Simulation summary

Formula  System  Theory  Remark  NQCC C_Q for ¹⁷O [MHz]  η (EFG)
low-density a-InGaZnO$_4$ (ρ = 4.75 g/cm³)  O atom (bonded to 1 In, 1 Ga and 1 Zn; 3.53 Å from the defect) at an O vacancy holding one H (charge +1; as H on metal; the missing O was bonded to 1 In, 1 Ga and 1 Zn; nearest metals In at 2.0 Å, Zn at 2.0 Å, Ga at 3.4 Å, In at 3.6 Å and Zn at 4.1 Å)  r²SCAN  such values missed their lab check; a learned potential made the glass  5.28  0.72